First-principles data

According to HSE06, CaSiSe3 in Pm-3m has a B0 of 63 GPa. According to HSE06, LiMgPtBi in F-43m (in the unit cell of LiMgPtSb) has a B0 of 116 GPa. At the SevenNet-0 (machine-learned potential) level, CeCo2Al3 in P6/mmm shows a B0 of 117 GPa. At the PET-OMat-S (machine-learned potential) level, Cu2HgSnSeTe3 in Ama2 shows a B0 of 45 GPa. At the HSE06 level, ordered TiFeRhGa0.5Al0.5 in P-4m2 shows a B0 of 216 GPa. At the PBEsol level, VS in I41md shows a B0 of 187 GPa. According to MACE-MPA-0 (machine-learned potential), MgZnSn2O6 in R3 has a B0 of 167 GPa. According to PBEsol, Nb3CrAl2B2 in P3m1 (in the unit cell of Nb3CrAl2C2) has a B0 of 200 GPa. According to PBEsol, ordered Mg0.5Cd0.5Te in Amm2 has a B0 of 21 GPa. At the SevenNet-l3i5 (machine-learned potential) level, Zr6RuSi2 in P-62m (in the unit cell of Zr6RuGa2) shows a B0 of 100 GPa. According to PET-OMat-S (machine-learned potential), Ti3NiRh2 in P4/mmm has a B0 of 174 GPa. According to PBEsol, CrFeB4 in P6/mmm has a B0 of 273 GPa. At the HSEsol level, Fr3HF2 in P-3m1 shows a B0 of 19 GPa. According to PET-OMat-S (machine-learned potential), Zr3Pt2Si4 in C2/m has a B0 of 160 GPa. At the MACE-MPA-0 (machine-learned potential) level, CsNiF3 in Pm-3m (remark: not the ground state) shows a B0 of 52 GPa. At the PET-OMat-S (machine-learned potential) level, CoFe4Ni3 in C2 shows a B0 of 157 GPa.